Relaxed structures from a DFT study of an As vacancy near the interface of Al2O3 on Ga-terminated GaAs(001)

They can include metastable forms and reference structures, such as a clean host or a free molecule. Learned potentials proposed many of the starting structures, and made any amorphous part.

A periodic cell (Al56As47Ga56H2O95, charge -1), relaxed in r2SCAN:
256
Lattice="11.3358 0 0 0 11.3358 0 -0.0466 0.1965 31.2178" pbc="T T T"
O 1.766 4.127 0.244
Ga 8.673 8.707 0.187
Ga 8.167 2.764 0.307
Ga 2.581 8.843 0.264
Ga 0.135 11.282 0.331
Ga 5.792 5.533 0.364
Ga 5.269 0.5 0.513
Ga 2.875 2.931 0.988
As 9.812 4.322 1.414
As 1.258 7.184 1.498
As 7.059 7.3 1.509
As 4.095 10.096 1.725
As 9.89 10.093 1.75
As 1.336 1.373 1.919
As 6.953 1.49 1.907
As 4.36 4.473 1.983
Ga 11.22 2.999 3.02
Ga 8.452 5.777 2.954
Ga 5.603 8.65 3.027
Ga 2.688 5.881 3.072
Ga 11.289 8.573 3.079
Ga 8.446 0.076 3.222
Ga 2.772 0.056 3.321
Ga 5.691 3.005 3.368
As 9.832 1.607 4.524
As 1.311 4.395 4.47
As 9.835 7.172 4.468
As 4.15 7.283 4.478
As 6.985 10.004 4.547
As 4.182 1.556 4.638
As 7.117 4.482 4.599
As 1.304 9.974 4.605
Ga 11.238 0.15 5.947
Ga 11.252 5.796 5.936
Ga 5.572 5.868 5.927
Ga 8.422 8.587 5.939
Ga 5.612 0.127 6.008
Ga 2.717 3.004 5.971
Ga 8.461 2.998 6.006
Ga 2.768 8.63 6.005
As 4.148 4.452 7.338
As 9.816 10.055 7.337
As 1.311 1.564 7.374
As 7.014 1.582 7.385
As 9.859 4.407 7.403
As 1.328 7.211 7.372
As 6.985 7.237 7.388
As 4.174 10.064 7.398
Ga 8.423 0.137 8.789
Ga 2.751 0.159 8.801
Ga 5.562 3.032 8.762
Ga 11.239 2.973 8.825
Ga 2.743 5.834 8.822
Ga 8.408 5.812 8.81
Ga 5.577 8.659 8.833
Ga 11.246 8.658 8.782
As 9.814 1.548 10.223
As 4.142 1.634 10.166
As 1.306 4.416 10.204
As 6.971 4.416 10.216
As 9.824 7.245 10.2
As 1.34 10.063 10.198
As 6.991 10.098 10.208
As 4.137 7.268 10.25
Ga 11.276 0.143 11.626
Ga 5.585 0.249 11.58
Ga 2.715 3.019 11.623
Ga 8.355 2.951 11.639
Ga 11.241 5.836 11.648
Ga 8.412 8.677 11.625
Ga 5.56 5.851 11.662
Ga 2.732 8.696 11.719
As 1.298 1.619 13.047
As 4.106 4.432 13.03
As 9.782 4.395 12.997
As 9.868 10.046 13.003
As 4.202 10.203 12.986
As 6.96 1.573 13.096
As 1.324 7.187 13.125
As 7.038 7.234 13.061
Ga 2.852 0.288 14.401
Ga 8.36 11.326 14.438
Ga 11.165 3.017 14.46
Ga 5.508 3.074 14.48
Ga 8.31 5.677 14.47
Ga 11.105 8.523 14.488
Ga 2.727 5.736 14.591
As 5.48 8.494 14.587
As 1.366 10.079 15.619
H 3.534 6.546 15.701
As 9.725 1.56 15.786
As 6.648 4.651 15.908
As 9.663 7.076 15.942
Ga 7.062 9.995 15.924
As 4.051 1.71 15.994
As 1.248 4.32 15.982
Ga 8.028 2.981 16.867
Ga 5.122 7.503 16.9
Ga 0.062 0.279 16.972
Ga 5.79 0.336 17.054
Ga 0.018 5.966 17.315
Ga 8.045 8.353 17.467
Ga 2.36 2.741 17.554
Ga 2.138 8.934 17.573
O 6.865 1.777 17.925
O 0.721 7.725 17.929
O 3.865 8.47 18.04
O 1.218 1.256 18.19
O 6.446 7.555 18.27
O 11.094 10.434 18.443
O 8.691 3.638 18.474
O 4.8 11.07 18.606
Al 10.941 8.73 18.854
O 2.916 3.856 18.986
O 11.248 5.054 18.954
O 9.31 8.058 18.987
O 2.212 10.021 19.234
Al 7.586 2.357 19.468
Al 3.949 9.681 19.458
Al 1.038 11.35 19.548
Al 10.047 3.798 19.658
Al 5.313 0.643 19.974
Al 5.96 7.558 19.968
O 6.421 3.667 20.124
Al 4.438 3.912 20.13
Al 1.401 4.697 20.097
O 4.999 5.852 20.233
O 6.995 0.673 20.323
O 9.194 2.208 20.264
O 1.91 6.553 20.272
O 0.389 3.114 20.351
O 4.412 2.065 20.611
O 7.44 6.778 20.586
O 0.007 8.565 20.61
O 6.344 9.28 20.572
Al 8.904 7.694 20.7
O 4.227 8.233 20.7
O 10.935 11.257 20.829
O 9.104 4.763 20.928
Al 7.303 5.047 20.862
O 1.883 0.859 21.02
Al 3.516 6.527 20.957
O 4.327 10.828 21.054
O 3.095 4.571 21.281
O 8.837 9.342 21.331
Al 7.461 10.514 21.288
Al 9.786 1.116 21.397
Al 0.595 7.014 21.406
Al 3.486 0.978 21.689
Al 0.954 2.199 21.706
O 0.385 5.227 21.692
Al 10.52 9.768 21.661
O 9.955 7.052 22.078
Al 5.103 9.305 22.081
O 8.604 0.291 22.3
Al 10.059 5.184 22.423
O 6.781 5.137 22.571
O 10.811 1.846 22.656
O 3.588 6.623 22.805
O 2.125 2.76 22.897
O 6.49 10.355 22.894
Al 2.927 4.424 23.041
O 1.067 7.643 23.015
O 6.057 7.868 22.985
O 6.693 2.091 23.298
Al 5.398 6.173 23.294
O 4.035 0.779 23.355
O 9.053 3.817 23.395
O 3.691 9.379 23.368
O 10.819 9.682 23.387
Al 7.27 3.758 23.571
O 4.588 4.407 23.597
Al 7.682 0.349 23.812
Al 2.662 7.899 23.767
Al 10.683 7.554 23.861
Al 9.878 2.415 24.054
O 10.685 5.765 24.063
Al 7.126 8.886 24.06
O 1.549 0.657 24.304
Al 5.331 1.566 24.256
Al 3.123 10.852 24.369
Al 0.448 10.642 24.524
O 2.033 4.446 24.608
O 8.269 10.17 24.593
Al 1.553 2.559 24.653
O 8.835 7.783 24.691
O 8.786 1.374 24.902
O 11.177 3.043 25.033
O 5.296 6.286 25.049
O 1.852 9.631 24.982
O 6.437 0.501 25.247
O 6.785 4.178 25.199
O 4.611 2.622 25.443
Al 4.978 4.442 25.369
Al 10.886 4.768 25.455
O 2.378 7.158 25.463
Al 9.524 9.364 25.503
O 11.078 8.151 25.588
O 6.099 8.951 25.599
O 10.661 10.755 25.859
O 4.014 11.361 25.866
Al 2.265 5.451 26.06
Al 1.39 8.437 26.23
Al 5.85 7.325 26.318
O 2.034 2.278 26.405
O 9.392 5.11 26.363
Al 5.668 10.516 26.383
Al 7.807 1.145 26.468
Al 8.963 7.087 26.514
Al 3.703 1.683 26.579
Al 7.59 4.558 26.744
O 3.792 4.851 26.658
O 0.642 5.227 26.782
O 7.333 6.497 26.803
O 7.929 2.778 27.083
O 8.897 8.905 27.098
O 4.63 7.236 27.584
Al 10.552 11.076 27.586
O 6.699 11.474 27.638
O 9.093 0.681 27.834
Al 0.867 2.296 27.802
O 2.104 9.015 27.756
O 4.828 9.841 27.847
O 6.071 4.525 27.852
O 10.681 3.16 28.028
O 9.933 6.91 28.015
O 0.711 0.552 28.051
Al 10.394 5.174 28.141
O 4.365 1.654 28.188
Al 4.532 5.542 28.276
Al 3.757 8.531 28.403
Al 9.021 2.658 28.474
O 11.022 9.688 28.54
O 8.641 4.517 28.795
Al 9.662 8.544 28.785
Al 4.844 11.303 28.794
Al 1.438 10.35 28.943
O 1.886 2.859 29.123
O 3.018 5.432 29.077
Al 6.964 4.875 29.339
O 3.037 11.301 29.303
Al 7.704 11.455 29.253
Al 3.16 1.732 29.527
O 0.103 5.36 29.606
O 8.43 9.838 29.722
Al 1.725 4.605 29.789
O 5.683 6.05 29.759
O 8.286 1.85 29.912
O 3.513 8.509 30.079
O 6.017 11.453 30.107
H 10.787 0.972 30.397
O 9.787 7.73 30.488
O 1.183 10.164 30.724
O 3.962 2.006 31.044
O 6.905 4.245 30.967
Ga 10.868 6.272 31.174

A periodic cell (Al56As47Ga56H2O95, charge +3), relaxed in HSE06:
256
Lattice="11.3358 0 0 0 11.3358 0 -0.0466 0.1965 31.2178" pbc="T T T"
Ga 8.162 2.734 0.243
Ga 8.654 8.697 0.156
Ga 2.557 8.822 0.245
O 1.752 4.104 0.257
Ga 5.79 5.479 0.326
Ga 0.117 11.254 0.312
Ga 5.265 0.468 0.488
Ga 2.862 2.904 0.984
As 9.802 4.287 1.38
As 1.244 7.146 1.47
As 7.052 7.261 1.467
As 4.094 10.057 1.704
As 9.883 10.057 1.737
As 1.326 1.335 1.908
As 6.964 1.462 1.868
As 4.368 4.441 1.965
Ga 8.449 5.743 2.889
Ga 11.214 2.971 2.967
Ga 2.683 5.846 3.014
Ga 11.286 8.534 3.033
Ga 5.599 8.6 2.975
Ga 8.445 0.048 3.18
Ga 5.705 2.965 3.319
Ga 2.779 11.351 3.282
As 1.323 4.35 4.43
As 9.839 7.124 4.424
As 4.155 7.228 4.445
As 9.844 1.569 4.492
As 6.989 9.957 4.504
As 4.199 1.512 4.595
As 7.135 4.441 4.552
As 1.314 9.925 4.565
Ga 5.623 0.077 5.939
Ga 11.258 0.106 5.873
Ga 2.732 2.953 5.897
Ga 8.478 2.968 5.942
Ga 5.585 5.804 5.854
Ga 11.267 5.755 5.862
Ga 8.436 8.54 5.863
Ga 2.778 8.58 5.941
As 1.336 1.509 7.325
As 7.04 1.529 7.323
As 4.185 4.369 7.291
As 1.345 7.158 7.328
As 7.001 7.18 7.324
As 4.183 10.018 7.349
As 9.85 9.996 7.277
As 9.886 4.368 7.357
Ga 2.764 0.099 8.73
Ga 8.474 0.1 8.677
Ga 5.588 2.935 8.694
Ga 11.276 2.928 8.735
Ga 2.781 5.763 8.713
Ga 8.44 5.783 8.719
Ga 5.596 8.6 8.725
Ga 11.265 8.602 8.705
As 4.183 1.521 10.149
As 7.022 4.346 10.124
As 1.363 4.351 10.126
As 7.054 10.034 10.096
As 9.867 1.482 10.159
As 4.165 7.208 10.159
As 9.846 7.21 10.165
As 1.343 10.008 10.17
Ga 5.638 0.073 11.473
Ga 2.739 2.929 11.525
Ga 8.436 2.918 11.508
Ga 5.623 5.794 11.493
Ga 11.294 5.775 11.512
Ga 8.438 8.671 11.536
Ga 11.311 0.113 11.586
Ga 2.714 8.572 11.6
As 9.917 4.294 12.895
As 4.143 4.409 12.863
As 4.236 10.037 12.945
As 1.382 1.532 13.038
As 6.952 1.528 12.975
As 7.072 7.213 12.951
As 1.284 7.141 13.065
As 9.89 10.005 13.067
Ga 8.729 0.453 14.179
Ga 8.572 5.765 14.232
Ga 5.262 8.239 14.181
Ga 5.504 3.032 14.268
Ga 2.863 0.106 14.377
Ga 11.304 2.995 14.432
Ga 2.786 5.713 14.4
Ga -0.019 8.626 14.556
As 6.964 4.503 15.492
As 4.011 1.814 15.805
As 1.6 9.985 15.816
As 1.424 4.29 15.938
As 9.839 7.014 15.89
As 3.978 7.211 15.915
As 9.854 1.626 15.977
Ga 0.197 0.15 17.02
Ga 8.269 3.256 17.003
Ga 5.537 5.75 17.023
Ga 5.619 1.093 17.321
Ga 0.304 5.987 17.274
Ga 2.271 2.755 17.701
Ga 2.634 8.671 17.771
H 4.926 4.621 17.934
Ga 8.529 6.511 17.897
O 0.967 7.682 17.923
O 7.062 2.099 17.975
O 6.701 6.891 18.019
O 1.267 1.211 18.212
O 8.868 4.554 18.253
O 11.193 10.298 18.43
O 4.821 0.142 18.599
O 4.32 8.375 18.657
O 0.057 5.127 18.895
Al 11.106 8.593 18.878
O 2.82 3.887 19.064
O 9.587 7.577 19.068
O 2.381 9.986 19.251
Al 5.833 7.594 19.534
Al 1.112 11.262 19.592
Al 7.357 2.363 19.723
Al 10.068 4.098 19.677
Al 4.046 9.646 19.918
O 9.095 2.436 20.025
Al 5.107 0.777 20.17
O 6.382 3.801 20.154
Al 4.348 4.061 20.165
Al 1.397 4.815 20.177
O 4.917 6.008 20.243
O 6.835 0.775 20.333
O 6.062 9.346 20.308
O 0.31 3.232 20.353
O 1.926 6.653 20.351
O 7.325 6.936 20.459
Al 8.891 7.654 20.735
O 0.005 8.661 20.651
O 10.846 11.359 20.673
O 4.329 2.253 20.762
O 9.02 4.974 20.904
Al 7.186 5.234 20.898
O 1.822 0.9 21.004
O 8.743 9.381 21.038
Al 3.498 6.664 21.135
Al 9.7 1.248 21.199
O 3.939 8.4 21.242
Al 7.306 10.474 21.159
O 4.194 11.009 21.168
O 3.058 4.679 21.346
Al 0.605 7.136 21.458
O 0.252 5.367 21.609
Al 10.374 9.905 21.587
Al 0.872 2.24 21.655
Al 3.32 1.218 21.895
O 8.564 0.301 22.102
O 9.863 7.167 22.174
Al 5.048 9.242 22.407
O 10.696 1.917 22.518
Al 9.984 5.279 22.455
O 6.743 5.223 22.592
O 2.168 2.712 22.814
O 6.444 10.388 22.753
O 3.567 6.563 22.99
Al 2.999 4.458 23.11
O 1.067 7.685 23.071
O 6.086 7.865 23.107
O 6.659 2.12 23.262
O 9.002 3.861 23.316
O 10.783 9.757 23.288
Al 5.386 6.172 23.433
O 3.99 0.825 23.479
Al 7.213 3.792 23.562
Al 7.668 0.286 23.699
O 4.641 4.381 23.69
O 3.742 9.384 23.675
Al 10.68 7.587 23.875
Al 2.642 7.915 23.889
Al 9.817 2.438 23.973
O 10.677 5.792 24.056
Al 7.219 8.709 24.224
O 1.489 0.675 24.278
Al 5.355 1.575 24.303
O 8.285 10.105 24.464
Al 0.384 10.653 24.493
Al 3.081 10.889 24.504
Al 1.527 2.542 24.645
O 2.009 4.406 24.584
O 8.762 1.334 24.784
O 8.77 7.742 24.755
O 11.14 3.044 24.933
O 1.772 9.674 25.041
O 6.453 0.43 25.181
O 6.838 4.223 25.195
O 5.32 6.28 25.165
Al 10.863 4.755 25.426
O 4.715 2.617 25.543
Al 5.044 4.43 25.506
O 2.296 7.161 25.528
Al 9.494 9.369 25.533
O 11.027 8.197 25.566
O 6.158 8.921 25.689
O 10.601 10.772 25.835
O 4.009 11.39 25.954
Al 2.225 5.43 26.062
O 9.391 5.126 26.337
Al 1.325 8.465 26.281
Al 7.805 1.115 26.398
O 2.028 2.278 26.388
Al 5.865 7.315 26.442
Al 5.663 10.504 26.403
Al 3.713 1.722 26.627
Al 8.954 7.07 26.556
O 3.732 4.83 26.664
Al 7.628 4.546 26.763
O 0.61 5.183 26.758
O 7.344 6.486 26.91
O 7.932 2.745 27.002
O 8.875 8.894 27.11
O 4.587 7.221 27.625
Al 10.543 11.081 27.569
O 6.701 11.473 27.594
O 9.082 0.675 27.79
Al 0.858 2.288 27.797
O 6.003 4.497 27.765
O 2.086 9.017 27.784
O 4.823 9.825 27.865
O 0.7 0.545 28.034
O 10.662 3.145 27.99
O 9.972 6.905 28.009
Al 10.397 5.152 28.104
O 4.342 1.656 28.242
Al 4.453 5.522 28.279
Al 9.005 2.615 28.406
Al 3.734 8.529 28.425
O 11.012 9.683 28.504
O 8.568 4.486 28.684
Al 9.662 8.54 28.782
Al 4.794 11.289 28.802
Al 1.416 10.348 28.939
O 1.855 2.831 29.136
O 2.94 5.418 29.066
Al 7.68 11.441 29.213
Al 6.898 4.819 29.267
O 3.007 11.283 29.316
Al 3.125 1.709 29.553
O 0.054 5.305 29.605
O 5.617 5.963 29.729
O 8.424 9.836 29.71
Al 1.683 4.572 29.801
O 8.278 1.834 29.863
O 3.522 8.488 30.099
O 6.003 11.437 30.08
H 10.76 0.962 30.394
O 9.774 7.72 30.475
O 1.157 10.136 30.714
O 6.914 4.223 30.912
O 3.937 1.966 31.066
Ga 10.838 6.254 31.143

A periodic cell (Al56As47Ga56H2O95, charge +2, net moment 1 μB), relaxed in HSE06:
256
Lattice="11.3358 0 0 0 11.3358 0 -0.0466 0.1965 31.2178" pbc="T T T"
O 1.791 4.132 0.231
Ga 8.684 8.707 0.176
Ga 2.582 8.839 0.247
Ga 8.173 2.755 0.282
Ga 0.146 11.276 0.331
Ga 5.804 5.524 0.354
Ga 5.272 0.487 0.493
Ga 2.886 2.925 0.968
As 9.821 4.311 1.419
As 1.266 7.172 1.499
As 7.073 7.293 1.512
As 4.108 10.078 1.728
As 9.903 10.082 1.759
As 1.351 1.37 1.928
As 6.963 1.481 1.899
As 4.376 4.463 1.984
Ga 8.466 5.771 2.94
Ga 11.235 2.996 3.016
Ga 5.62 8.636 3.028
Ga 2.703 5.87 3.061
Ga 11.304 8.563 3.071
Ga 8.461 0.073 3.215
Ga 2.793 0.047 3.315
Ga 5.712 2.996 3.357
As 9.855 1.597 4.54
As 1.335 4.383 4.486
As 9.852 7.163 4.474
As 4.171 7.259 4.499
As 4.209 1.544 4.642
As 7.14 4.472 4.603
As 1.324 9.964 4.61
As 7.01 9.997 4.563
Ga 11.269 0.141 5.945
Ga 5.599 5.84 5.933
Ga 11.271 5.791 5.925
Ga 8.457 8.581 5.937
Ga 5.639 0.123 6.005
Ga 2.746 2.984 5.965
Ga 8.485 2.998 6.003
Ga 2.789 8.621 5.998
As 1.348 1.548 7.401
As 7.045 1.578 7.404
As 4.188 4.403 7.373
As 9.887 4.405 7.421
As 1.346 7.203 7.386
As 7.018 7.225 7.402
As 9.863 10.042 7.368
As 4.195 10.061 7.408
Ga 2.791 0.147 8.817
Ga 8.469 0.144 8.777
Ga 5.604 2.99 8.808
Ga 11.273 2.968 8.816
Ga 2.761 5.801 8.788
Ga 8.447 5.817 8.813
Ga 5.606 8.655 8.807
Ga 11.295 8.65 8.807
As 9.861 1.545 10.239
As 1.346 4.402 10.223
As 4.159 7.244 10.219
As 7.028 10.091 10.198
As 4.194 1.566 10.264
As 7.013 4.426 10.251
As 9.865 7.245 10.253
As 1.405 10.049 10.272
Ga 11.315 0.151 11.64
Ga 2.747 3.003 11.629
Ga 8.419 2.965 11.629
Ga 5.548 5.85 11.633
Ga 8.442 8.717 11.612
Ga 5.685 0.176 11.653
Ga 11.298 5.823 11.659
Ga 2.773 8.588 11.722
As 9.838 4.406 13.016
As 9.876 10.072 13.032
As 1.382 1.586 13.077
As 7.008 1.61 13.117
As 4.148 4.435 13.056
As 7.016 7.272 13.052
As 4.287 10.035 13.12
As 1.365 7.189 13.21
Ga 8.501 0.19 14.442
Ga 2.883 0.222 14.476
Ga 5.566 3.093 14.494
Ga 11.28 3.062 14.455
Ga 8.323 5.686 14.454
Ga 11.111 8.565 14.503
Ga 2.745 5.673 14.616
As 5.803 8.745 14.628
As 1.314 10.12 15.649
As 9.802 1.718 15.839
As 6.649 4.726 15.898
H 3.785 6.522 15.95
As 9.673 7.092 15.927
As 4.082 1.719 15.982
Ga 7.345 10.139 16.026
As 1.314 4.352 16.065
Ga 4.906 7.603 16.73
Ga 8.058 3.106 16.911
Ga 0.046 0.326 17.02
Ga 5.837 0.462 17.155
Ga 0.017 6.009 17.388
Ga 7.981 8.237 17.505
Ga 2.05 9.014 17.622
Ga 2.377 2.703 17.654
O 6.937 1.831 17.893
O 0.666 7.767 17.944
O 3.829 8.581 17.908
O 6.257 7.509 18.062
O 1.231 1.248 18.217
O 11.083 10.44 18.44
O 8.668 3.712 18.52
O 4.825 11.133 18.611
Al 10.869 8.751 18.88
O 2.937 3.845 18.994
O 11.229 5.056 18.963
O 9.239 8.05 18.963
O 2.217 10.044 19.233
Al 7.569 2.375 19.499
Al 3.967 9.721 19.465
Al 1.015 11.344 19.6
Al 10.03 3.816 19.703
Al 5.86 7.527 19.865
Al 5.267 0.664 20.052
O 6.382 3.669 20.113
O 9.189 2.205 20.24
Al 4.409 3.929 20.154
Al 1.354 4.719 20.168
O 4.918 5.848 20.176
O 6.964 0.693 20.288
O 1.855 6.56 20.28
O 0.377 3.124 20.354
O 7.372 6.761 20.426
O 6.282 9.278 20.456
O 4.186 8.227 20.616
O 11.274 8.566 20.606
O 4.37 2.083 20.651
Al 8.834 7.67 20.703
Al 7.274 5.047 20.845
O 10.895 11.239 20.822
O 9.064 4.779 20.932
O 1.842 0.859 21.022
Al 3.463 6.53 20.965
O 4.276 10.839 21.045
O 3.038 4.583 21.291
O 8.777 9.328 21.282
Al 7.411 10.502 21.254
Al 9.756 1.111 21.391
Al 0.534 7.021 21.422
Al 3.424 1.01 21.737
Al 0.917 2.199 21.718
O 0.315 5.236 21.68
Al 10.446 9.763 21.677
O 9.89 7.052 22.066
Al 5.072 9.282 22.079
O 8.565 0.267 22.258
Al 10.004 5.191 22.447
O 6.758 5.151 22.54
O 10.77 1.851 22.638
O 3.581 6.658 22.783
O 6.457 10.336 22.835
O 2.136 2.715 22.88
O 6.053 7.866 22.938
O 1.029 7.643 23.007
Al 2.925 4.382 23.054
O 6.667 2.087 23.286
Al 5.373 6.183 23.29
O 3.667 9.371 23.338
O 4.028 0.759 23.358
O 9.018 3.817 23.378
O 10.787 9.674 23.382
Al 7.231 3.762 23.56
O 4.584 4.423 23.578
Al 7.668 0.342 23.796
Al 2.625 7.909 23.769
Al 10.655 7.557 23.886
Al 9.848 2.423 24.051
O 10.658 5.767 24.056
Al 7.108 8.87 24.052
O 1.529 0.632 24.287
Al 5.32 1.547 24.267
Al 3.112 10.839 24.369
O 8.252 10.152 24.548
Al 0.432 10.614 24.527
O 2.023 4.414 24.593
Al 1.534 2.534 24.661
O 8.825 7.779 24.688
O 8.77 1.359 24.876
O 11.161 3.046 25.003
O 5.291 6.295 25.033
O 1.847 9.604 24.96
O 6.435 0.481 25.227
O 6.77 4.181 25.187
O 4.59 2.622 25.424
Al 4.973 4.445 25.363
O 2.351 7.142 25.444
Al 10.87 4.767 25.451
Al 9.498 9.361 25.502
O 11.067 8.158 25.584
O 6.087 8.942 25.579
O 4.014 11.361 25.848
O 10.64 10.747 25.852
Al 2.251 5.436 26.048
Al 1.379 8.421 26.231
Al 5.842 7.319 26.317
O 2.016 2.256 26.4
O 9.38 5.111 26.354
Al 5.662 10.506 26.375
Al 7.8 1.135 26.458
Al 8.949 7.08 26.521
Al 3.693 1.68 26.57
O 3.784 4.853 26.633
Al 7.582 4.554 26.74
O 0.632 5.221 26.762
O 7.322 6.49 26.793
O 7.923 2.769 27.057
O 8.885 8.895 27.094
O 4.623 7.232 27.577
Al 10.541 11.063 27.584
O 6.696 11.464 27.618
O 2.097 9.009 27.745
O 9.082 0.672 27.82
Al 0.855 2.282 27.808
O 6.054 4.519 27.835
O 4.82 9.835 27.831
O 10.672 3.155 28.016
O 9.921 6.9 28.014
O 0.695 0.54 28.051
Al 10.38 5.163 28.134
O 4.354 1.641 28.177
Al 4.518 5.537 28.263
Al 3.749 8.527 28.394
Al 9.011 2.651 28.451
O 11.017 9.677 28.533
O 8.62 4.505 28.766
Al 9.66 8.535 28.78
Al 4.832 11.293 28.782
Al 1.431 10.341 28.936
O 2.995 5.42 29.038
O 1.879 2.843 29.122
Al 7.699 11.447 29.235
Al 6.947 4.859 29.32
O 3.031 11.29 29.294
Al 3.154 1.717 29.517
O 0.09 5.343 29.603
O 8.429 9.836 29.723
Al 1.72 4.595 29.774
O 5.664 6.022 29.755
O 8.288 1.846 29.898
O 3.508 8.507 30.068
O 6.011 11.447 30.089
H 10.781 0.987 30.418
O 9.791 7.725 30.489
O 1.185 10.161 30.722
O 3.954 1.983 31.039
O 6.927 4.254 30.961
Ga 10.869 6.265 31.16
